DFT results

Task: estimate the HSE06 result for the (100) facet of CdHg2S3 [No. 44] (12.4 Å film).
Answer: VBM depth below vacuum 6.24 eV

Q: What does HSE06 give for ScHf2Si2 [P4/mbm]?
A: The calculated band gap is 0.00 eV.

Task: estimate the GGA-PBEsol result for Sc3Pd2Al3Ga [P-6].
Answer: average volume per atom 17.4 A^3/atom

Task: estimate the HISS result for the (10-10) surface of WNi2 [P6/mmm] (3.5 Å film).
Answer: calculated band gap 0.00 eV

Task: estimate the r²SCAN result for the point defect Ti_Y in YZn6Ga2 [No. 123] (1 in 4).
Answer: DOS near EF (about ±0.4 eV) 0.272 states/eV per atom

Task: estimate the MS-PBEl result for TiAgCu4 [No. 216].
Answer: DOS near EF (about ±0.4 eV) 0.570 states/eV per atom

Task: estimate the MACE-MPA-0 (machine-learned potential) result for the (100) facet of ordered Ta0.5Nb0.5C [No. 129] (7.9 Å film).
Answer: surface energy γ 2.61 J/m2

Task: estimate the revTPSS result for Al4B4N7P [Pm].
Answer: DOS near EF (about ±0.4 eV) 0.102 states/eV per atom